1. Ni4ZnAl (C2/m), (100) surface, 15.3 Å film: WC (remark: doubtful: it includes the strain energy of another functional's geometry) surface energy 2.4 J/m2
2. hexagonal CaP4Ru6 (P-6m2, hexagonal), neutral P vacancy (V_{P}) (9-fold site), 33-atom cell: r2SCAN mean outward shift of the defect site's first shell of neighbours -0.131 Å, largest shift of a host atom 0.335 Å
3. monoclinic In8S7Se (Pm, monoclinic), Cl-on-S substitution (Cl_{S}) (site 4 of 7), 1 in 14: r²SCAN+D3(BJ)-ATM substitution energy 0.4 eV
4. CaAu2In2 (I4/mmm), (100) surface, 8.6 Å film: WC theoretical band gap 0.0 eV
5. MgCe (Pm-3m): PBEsol (remark: doubtful) magnetic moment 0.2 μB/atom
6. Co4NiVS8 (R3m), neutral S vacancy (next to 4 Co), 28-atom cell: PBEsol+DMFT largest lasting moment of a d shell in the paramagnet 1.707 μB, largest instantaneous moment of a d shell 1.895 μB
7. orthorhombic Cu2LaSb2 (Cmme, orthorhombic), Cd-on-Sb substitution (Cd_{Sb}) (4-fold site), 1 in 12: PET-OMat-S (machine-learned potential) substitution energy -0.1 eV
8. La3TiSb5 (P63/mcm), Hf substituting for Ti, 1 in 4: SG4 (remark: doubtful) density of states within about 0.4 eV of the Fermi level 0.377 states/eV per atom
9. Lu2Te3 (Fddd): r2SCAN volume 33 Å³/atom
10. orthorhombic GeNi2SiTi (Fmm2, orthorhombic): MS-PBEl density of states within about 0.4 eV of the Fermi level 0.690 states/eV per atom
11. HfB2 (P-3m1), Ga substituting for Hf, 1 in 18: N12 (remark: doubtful: the k-mesh, or the interpolation on it, may be too coarse) density of states within about 0.4 eV of the Fermi level 0.085 states/eV per atom
12. trigonal Bi2Pt (P-3m1, trigonal), neutral Pt vacancy (V_{Pt}), 27-atom cell, Bi-rich: MACE-MPA-0 (machine-learned potential) (remark: doubtful: it relaxed to a cell whose proportions differ from the given one's by over 8%) formation energy 0.4 eV
13. tetragonal Fe3MnNi4 (I4/mmm, tetragonal): PBEsol volume 11 Å³/atom
14. orthorhombic Co3Cu3Ni (Imm2, orthorhombic): PET-OMat-S (machine-learned potential) (remark: without LO-TO splitting) highest zone-center phonon 259 cm-1
15. tetragonal Al5Co2Ti (I4/mmm, tetragonal): HSE06 density of states within about 0.4 eV of the Fermi level 0.267 states/eV per atom
16. monoclinic Hf2Se10V2Zr (C2/m, monoclinic): r²SCAN+rVV10 density of states within about 0.4 eV of the Fermi level 0.387 states/eV per atom, spin polarisation near the Fermi level 64.14 %, largest spin moment on one atom 1.474 μB
17. KNdW2O8 (C2/m), neutral W vacancy (4-fold site), 24-atom cell: HSE06 net spin moment of the cell 6 μB, largest spin moment on one atom 2.826 μB
18. orthorhombic Ag4Ge3SnSr2 (C222, orthorhombic), Pd-on-Ag substitution (Pd_{Ag}) (site 1 of 3), 1 in 12: r2SCAN density of states within about 0.4 eV of the Fermi level 0.408 states/eV per atom
19. TiCo2Al (Imm2), (100) surface, 4.6 Å film: r2SCAN (remark: doubtful: it includes the strain energy of another functional's geometry) surface energy 2.4 J/m2
20. rhombohedral MnO6WZn2 (R3, rhombohedral): WC (remark: not the ground state) largest spin moment on one atom 4.461 μB
21. monoclinic Cl5Cs2Tl3 (C2/m, monoclinic): MACE-MPA-0 (machine-learned potential) shear modulus (Hill average) 5.15 GPa, Young's modulus (Hill average) 13.75 GPa, Poisson's ratio (Hill average) 0.334, longitudinal speed of sound in a polycrystal 2.150 km/s, transverse speed of sound in a polycrystal 1.074 km/s, elastic Debye temperature 105.5 K
22. monoclinic Bi2GeTeY4 (P2/m, monoclinic), Sb-on-Te substitution (Sb_{Te}), 1 in 4: r2SCAN density of states within about 0.4 eV of the Fermi level 0.198 states/eV per atom
23. alpha-N4Si3 (P31c, trigonal), Li-on-Si substitution (Li_{Si}) (site 1 of 2), 1 in 24: PBEsol (remark: doubtful: the cell isn't fully relaxed) net spin moment of the cell 2.463 μB, largest spin moment on one atom 0.491 μB
24. monoclinic Mo7V5 (C2/m, monoclinic), (100) facet, 12.9 Å film: PET-OMAD-S (machine-learned potential) surface energy 2.9 J/m2